DFT results

PBEsol predicts that trigonal Cu$_2$GaScO$_4$ (space group P$\bar{3}$m1, trigonal) (remark: without LO-TO splitting) has a maximum zone-center phonon frequency (no LO-TO splitting) of 744 1/cm.
MACE-MPA-0 (machine-learned potential) gives LuIn3O6 (space group Cm) (remark: without LO-TO splitting) a maximum zone-center phonon frequency (no LO-TO splitting) of 602 1/cm.
PET-OMat-S (machine-learned potential) predicts that hexagonal Na$_5$LiTe$_6$ (space group P$\bar{6}$2m, hexagonal) (remark: without LO-TO splitting) has a maximum zone-center phonon frequency (no LO-TO splitting) of 189 1/cm.
SevenNet-l3i5 (machine-learned potential) gives layered perovskite Li$_2$SrTa$_2$O$_7$ (space group I4/mmm, tetragonal) (+2.4% biaxial strain in the (001) plane, other dimensions held) (remark: without LO-TO splitting) a maximum zone-center phonon frequency (no LO-TO splitting) of 756 1/cm.